Calculated properties

lithium cadmium arsenide LiCdAs (P63mc)
functional: TASK
hole eff. mass (directional harmonic avg.): 0.190 m_e

K6B2SbAsP2 (P1)
functional: DFT (r2SCAN)
hole eff. mass (directional harmonic avg.): 1.160 m_e
maximum zone-centre vibrational frequency of the computational cell: 1061 cm^-1
alloy formation enthalpy from the P1 parent compounds K6B2AsP3 and K6B2Sb3As: 0.118 meV atom⁻¹

B2Cl3I3 (Pm)
functional: r2SCAN+D3(BJ)
remark: doubtful
hole eff. mass (directional harmonic avg.): 2.555 m_e

Li5Br4F (R-3m)
functional: DFT (r2SCAN)
hole eff. mass (directional harmonic avg.): 1.128 m_e

lanthanum platinum iodide LaPtI (P-3m1)
functional: rVV10
hole eff. mass (directional harmonic avg.): 0.537 m_e
Voigt–Reuss–Hill shear modulus: 11.38 GPa
VRH Young's modulus: 30.61 GPa
elastic stiffness c11: 56.47 GPa
elastic stiffness c12: 29.42 GPa

tin hafnium oxide SnHfO3 (R3m)
functional: LAK
hole eff. mass (directional harmonic avg.): 0.985 m_e

rubidium beryllium arsenide Rb4BeAs2 (R-3m)
functional: r2SCAN+D3(BJ)
hole eff. mass (directional harmonic avg.): 1.936 m_e

magnesium zinc telluride MgZn5Te6 (Pmm2)
functional: DFT (r2SCAN)
hole eff. mass (directional harmonic avg.): 0.259 m_e

Cs2SrSe2O8 (R-3m)
functional: AM05
remark: doubtful
hole eff. mass (directional harmonic avg.): 7.435 m_e

cadmium aluminate (P-42m)
functional: DFT (r2SCAN)
remark: doubtful
hole eff. mass (directional harmonic avg.): 4.495 m_e

KTlAgTaSe4 (I222)
functional: r2SCAN+D3(BJ)-ATM
hole eff. mass (directional harmonic avg.): 0.923 m_e

CuLu3Sb2Te2 (P-4m2)
functional: HISS
remark: doubtful
hole eff. mass (directional harmonic avg.): 0.933 m_e

Al3BP3N (Pmm2)
functional: r2SCAN+D3(BJ)
remark: doubtful
hole eff. mass (directional harmonic avg.): 0.540 m_e

CuAl2AsTe2 (I-4m2)
functional: DFT (r2SCAN)
hole eff. mass (directional harmonic avg.): 0.313 m_e

AsSeBr (P21/m)
functional: rVV10
hole eff. mass (directional harmonic avg.): 1.014 m_e
Voigt–Reuss–Hill shear modulus: 12.26 GPa
VRH Young's modulus: 31.84 GPa
ν_H: 0.298

Cd3ZnSeTe3 (Pmm2)
functional: DFT-PBEsol
hole eff. mass (directional harmonic avg.): 0.148 m_e
Voigt–Reuss–Hill shear modulus: 16.41 GPa
VRH Young's modulus: 43.99 GPa
ν_H: 0.340
longitudinal acoustic velocity (polycrystalline average): 3.421 km/s

InAl4PAs4 (R3m)
functional: OFR2
hole eff. mass (directional harmonic avg.): 0.281 m_e

TlCdFI2 (P21/m)
functional: vdW-DF3-opt1
hole eff. mass (directional harmonic avg.): 0.586 m_e

BaSr2Al2MoO9 (P-3m1)
functional: r2SCAN+D3(BJ)-ATM
remark: doubtful
hole eff. mass (directional harmonic avg.): 1.229 m_e

La2OS2 (Ibam)
functional: DFT (LDA)
hole eff. mass (directional harmonic avg.): 0.635 m_e

Ga6AlAsSb6 (Imm2)
functional: DFT (r2SCAN)
hole eff. mass (directional harmonic avg.): 0.092 m_e

Pb4Te2BrCl3 (Cm)
functional: r2SCAN+rVV10
hole eff. mass (directional harmonic avg.): 0.894 m_e
maximum zone-centre vibrational frequency of the computational cell: 169.2 cm^-1
alloy formation enthalpy from the R-3m parent compounds Pb2TeBr2 and Pb2TeCl2: 1.388 meV atom⁻¹

calcium zinc oxide CaZn3O4 (P-4m2)
functional: DFT (r2SCAN)
hole eff. mass (directional harmonic avg.): 1.804 m_e

K2GeSeTe (P21/m)
functional: DFT (r2SCAN)
hole eff. mass (directional harmonic avg.): 0.487 m_e
maximum zone-centre vibrational frequency of the computational cell: 259.6 cm^-1